amorphous Ge24Se50Te26 by r2SCAN with HSE06's shift (remark: a learned potential made the glass) => refractive index at 1550 nm 2.802
melt-quenched amorphous Co$_{49}$Mo$_{51}$ by DFT-r2SCAN (remark: a learned potential made the glass) => mass per unit volume 9.688 g cm⁻³, average number of nearest neighbors per atom 12.7, average bond length 2.686 Å, ΔE$_{f}$ 0.265 eV atom⁻¹
glassy Hf$_{0.92}$Lu$_{0.08}$O$_{1.96}$ by DFT-r2SCAN (remark: a learned potential made the glass) => ε$_{s}$ 18.6
glassy Hf$_{0.37}$Zr$_{0.36}$Ta$_{0.27}$O$_{2.135}$ by DFT-r2SCAN (remark: a learned potential made the glass) => ε$_{s}$ 20.1